Formula & Case & Functional & Remark & Result \\
\hline
α-cristobalite SiO2(101) with 4.9 single silanols per nm² & etch step (*O)2ZrF2 + HF(g) + H2O(g) → (*O)ZrF3···*OH + H2O(g) (HF adding across the Zr-O back bond, with H2O as the proton's relay; once the site has reacted with 1 HF; Zr in place of the reacting Si atom; the site also has a dative bond to *OH), 1.63 nm² cell & HSE06-D3(BJ)//r2SCAN+rVV10 & r2SCAN+rVV10 missed its lab check on barriers; the product is barely a minimum & reverse barrier height measured from the adsorbed product state 0.05 eV \\
host-network oxygen near the interface of a-InGaZnO$_4$ covered by a-HfO$_2$ & 3.3 Å into the amorphous HfO2 from interface 2, total charge +1, reaction: O-H → H on another O, sought towards the channel's middle & DFT-r2SCAN & one path at one site in one model; the products have a lower arrangement; not checked against measurements & reverse energy barrier 0.18 eV \\
threefold-coordinated C atom (Si_3≡C•) near the interface of SiO$_2$ on polar 4H-SiC faces & 0.8 Å into the 4H-SiC from interface 2, the C face, (000-1), of 4H-SiC against SiO2, total charge +1, reaction: C-H → bare C + H in a nearby bond & DFT-r2SCAN & one path at one site in one model; the bonds that change differ from those named; the same calculation in HSE06 missed its lab check & reverse energy barrier 0.94 eV \\
regular network Si-O bond near the interface of a-SiO$_2$ with an a-HfO$_2$ overlayer & 1.3 Å into the amorphous SiO2 from interface 1, total charge 0, reaction: Si-O + H2 → Si-H + H-O & DFT-HSE06 & one path at one site in one model; the products have a lower arrangement; not checked against measurements & reverse energy barrier 1.03 eV; energy of the final state relative to the initial state 2.95 eV \\